First-principles data

compound & case & theory & remark & result \\
\hline
a-GaZnO (Ga:Zn = 1:2) & O atom (bonded to 3 Ga at 1.84 to 1.96 Å), no defects, quench #5 & r2SCAN with semicore states & such values missed their lab check; a learned potential made the glass & C_Q(¹⁷O) 4.24 MHz \\
amorphous In-Ga-Zn oxide (In:Ga:Zn = 2:3:1) & O atom (of a hydroxyl; neighbours Ga at 1.89 Å (which has 5 O), In at 2.10 Å (6 O), Zn at 2.27 Å (5 O); H at 0.990 Å; 0.99 Å from the defect) at interstitial H (charge +1; as a hydroxyl; nearest metals Ga at 2.4 Å, Ga at 2.5 Å, Ga at 2.6 Å, In at 2.8 Å and Zn at 2.8 Å) & HSE06 on r2SCAN geometries & such values missed their lab check; a learned potential made the glass & C_Q(¹⁷O) -5.04 MHz; η_Q 0.67 \\